{"formula": "diamond-cubic Ge", "sg": "Fd-3m", "case": "interstitial Cl", "xc": "DD-RSH-CAM", "Cl–Ge nearest-neighbour bond length for charge +1 [Å]": 2.24}